bond-breaking step CH3CH2OH* → CH2CH2OH* + H* on iodine-precovered molybdenum (110), 5.3 I nm⁻², periodic surface cell of 1.12 square nanometres by optB88-vdW//rev-vdW-DF2 (remark: not checked against measurements; the layer rearranges into a higher form than its reference, and a lower one may exist) → ΔE of reaction with adsorbates at infinite separation 0.25 eV
a-InGaZnO (In:Ga:Zn = 4:1:1), O atom (neighbours In at 2.12 Å (which has 6 O), In at 2.16 Å (6 O), In at 2.17 Å (6 O), In at 2.26 Å (5 O)), defect-free, melt-quenched sample 5 by DFT-r2SCAN (remark: not checked against measurements; a learned potential made the glass) → O 1s binding energy shift in the initial-state approximation, relative to the O mean in the pristine film 0.10 eV
low-density amorphous InGaZnO4 (4.75 g/cm³), O atom (bonded to 2 In, 1 Ga and 1 Zn; 2.57 Å from the defect) at an O vacancy (charge +2; the missing O was bonded to 3 In and 1 Ga; nearest metals In at 2.0 Å, In at 2.2 Å, Ga at 2.4 Å, In at 2.8 Å and Zn at 3.6 Å) by DFT-r2SCAN (remark: not checked against measurements; a learned potential made the glass; includes a lasting rearrangement of the glass; without the cell's charged background, about 0.2 eV higher per unit of positive charge; with the core hole its sign may differ) → O 1s binding energy shift in the initial-state approximation, relative to the O mean in the pristine film 0.41 eV, initial-state contribution to the O 1s binding energy shift, referenced to the same atom with no defect present 0.14 eV
a-InGaZnO (In:Ga:Zn = 1:3:2), Ga atom (bonded to 4 O; 3.03 Å from the defect) at an O vacancy holding one H (charge +1; as H on metal; the missing O was bonded to 2 In, 1 Ga and 1 Zn; nearest metals In at 2.0 Å, Zn at 2.1 Å, In at 2.4 Å, Ga at 3.0 Å and Ga at 3.3 Å) by LAK on r2SCAN geometries (remark: such values missed their lab check; a learned potential made the glass) → ⁷¹Ga quadrupole coupling constant (C_Q) 43.5 MHz
a Si vacancy near the interface of SiO2 on 4H-SiC(11-20), 0.7 Å into the 4H-SiC from interface 1, at a site bonded to 3 C + 1 O by TASK (remark: one site in one model; the defect moves or rebonds away from this site; includes a wider rearrangement of the stack; its rebonding leaves an atom further out short of a bond; the same calculation in HSE06 missed its lab check) → +1/-1 CTL referenced to the 4H-SiC VBM 2.91 eV, -1/-3 CTL referenced to the 4H-SiC VBM 2.38 eV
HfZrO4 [Pc, #7], complex of a nitrogen substitutional on oxygen and a scandium substitutional on hafnium, polar orthorhombic phase, Hf and Zr in alternate (001) planes, charge +1, spin 1/2, on the O site with 2 Hf and 1 Zr at a mean 2.11 Å, about C1 symmetry, nucleus: O with 2 Zr at 2.04 to 2.15 Å and 1 Hf at 2.09 Å, 2.58 Å from the atom with the most spin by DFT-HSE06 → isotropic part of the ¹⁷O hyperfine tensor -9.10 MHz, ¹⁷O dipolar hyperfine coupling T (A∥ = a_iso + 2T) -4.93 MHz, ¹⁷O quadrupole coupling constant 1.75 MHz, asymmetry parameter η 0.21, Voronoi spin population of the atom 0.029 electrons, integrated s spin density inside the atomic PAW sphere 0.001 electrons
Re_Mo+O_Te complex, two substituents on neighbouring sites, in isolated free-standing monolayer 2H-MoTe2 by rev-vdW-DF2 (remark: a lower bound, as the guest's own compounds aren't counted; not checked against measurements) → formation energy in the neutral charge state (Mo-rich limit, μ_Re from hcp Re, μ_O from O2 gas) -0.64 eV, formation energy in the neutral charge state (Te-rich limit, μ_Re from hcp Re, μ_O from O2 gas) -0.90 eV
a-InGaZnO (In:Ga:Zn = 2:1:3), O atom (bonded to 4 Zn; 2.93 Å from the defect) at an O vacancy holding one H (charge +1; as H on metal; the missing O was bonded to 2 In and 2 Zn; nearest metals Zn at 1.8 Å, In at 2.0 Å, In at 2.5 Å, Zn at 2.7 Å and In at 3.5 Å) by LAK on r2SCAN geometries (remark: such values missed their lab check; a learned potential made the glass) → ¹⁷O quadrupolar coupling constant C_Q 1.13 MHz
GaP, phosphorus on the gallium site, charge +1, spin 1/2, about C3v symmetry, nucleus: Ga with 4 P at 2.36 Å, 5.87 Å from the atom with the most spin, mean of 3 alike by DD-PBE0 on HSE06 geometries → Voronoi spin population of the atom 0.008 electrons
aqueous-phase reaction of HF2⁻ with Si(SiH3)(OH)2-SiH3 (Si cluster model) that breaks the Si-Si bond, 1 additional explicit water molecule(s), etchant 1 mol/L, associative pathway by r2SCAN-D4/SMD//B3LYP-D4 (remark: this method missed its lab check; with so few waters the barrier may be far off) → effective activation Gibbs energy at 25 °C (maximum rise above the lowest preceding minimum, reactants included) 54.8 kJ mol⁻¹, base-10 logarithm of the per-bond Eyring rate in s⁻¹ at 25 °C and an etchant concentration of 1 mol L⁻¹ 3.2
bare InAs(110), neutral Mg atom on In's site, 1.57 nm² simulation cell by rev-vdW-DF2//r2SCAN+rVV10 (remark: r2SCAN+rVV10 missed its lab check) → segregation energy from the 6th layer to the outermost layer, negative when segregation is favoured 0.28 eV, segregation energy from the sixth atomic layer to the second atomic layer, negative if favourable 0.08 eV, energy change on moving the atom from the sixth layer to the third layer 0.03 eV, segregation energy from the sixth to the fourth atomic layer, negative if favourable 0.00 eV
WC [P-6m2, #187], Cl trapped at a vacancy of C, Cl coordination: 6 W + 8 C, vacancy E_f included, Cl ref.: HCl with H2 evolved, C ref.: pure element by PBEsol on rescaled r2SCAN geometries (remark: not checked against measurements) → E_sol (no ZPE) 3.96 eV, ΔE_sol (with r2SCAN ZPE correction) 3.99 eV